Calculated properties

[r2SCAN] Ir4Sc5Si10 (P4/mbm, #127), (1 1 0) face, terminated by a half-occupied layer of Sc, with 2 Si beneath: isotropic part of the surface stress tensor (positive for tension) = 1.8 N/m
[HSE06] monoclinic HfO2 (P2_1/c, #14), Sn atom occupying a Hf lattice site neighboring a N atom occupying an O lattice site: E(4+/2+) - E_VBM = 1.15 eV, E_CBM - E(4+/2+) = 4.54 eV, E(2+/+) - E_VBM = 1.69 eV, E_CBM - E(2+/+) = 4.00 eV, E(+/−) - E_VBM = 1.72 eV, E_CBM - E(+/−) = 3.97 eV
[r2SCAN] HfLa2O5 (Pnma, #62), (2 1 0) face, terminated by 3 O, with 2 O beneath: energy of occupied surface states above the valence band maximum = 0.20 eV, offset of the empty surface band minimum below the bulk CBM = 0.19 eV, isotropic part of the surface stress tensor (positive for tension) = 1.5 N/m
[r2SCAN] zinc blende AlAs, diffusion of Al-site Zr via Al vacancies, -2 charge state: 3D migration energy barrier E_m = 1.94 eV, highest transition-state energy among solute hops = 0.38 eV
[r²SCAN+rVV10 with HSE06 band edges] P2S7 (P2_1/c, #14), As atom occupying a S lattice site, at (0.4, 0.74, 0.66), Wyckoff 4e, for the growth condition that minimizes the defect's E_f: formation energy for E_F in the middle of the band gap = 1.55 eV
[r2SCAN] Y2.5Zr2.5Ge3 (P6_3/mcm, #193), random-alloy phase: atomic volume = 22.3 Å3/atom
[r²SCAN+rVV10] Sr4As2O (I4/mmm), (101) surface, ending in Sr over As, from the bulk band edges: IP = 2.73 eV
[HSE06] RbCaBr3 (Pnma), (001) surface, ending in 2 Br over Br, from the bulk band edges: IP = 7.88 eV
[r²SCAN with HSE06 band edges] Cu2CdGeSe4 (Pmn21), Mg on Cu's site, in the growth that favours it most: formation energy at the VBM for charge state +1 = -0.06 eV, formation energy at the VBM for charge state 0 = 0.87 eV
[r²SCAN+rVV10] InGaSb2 (I-42d), (101) surface, ending in half a plane of Sb over Ga: surface energy = 0.75 J/m^2
[r²SCAN with HSE06 band edges] ZrZnBi2O6 (R3, #146), Pb atom occupying a Bi lattice site, 3a site, fractional coordinates 0, 0, 0, growth limit where the defect forms most readily (remark: further charges may be stable): formation energy at the VBM for charge state -1 = 2.01 eV
[r²SCAN+rVV10] GeIrSe4 (C2/m, #12): E_exfol = 25.3 meV Å⁻², exfoliation energy E_exf = 98 meV atom⁻¹, E_exf (lower-energy stacking) = 31.8 meV Å⁻², single-layer electronic density of states at the Fermi energy = 0.76 per eV per atom, single-layer work function Φ = 5.90 eV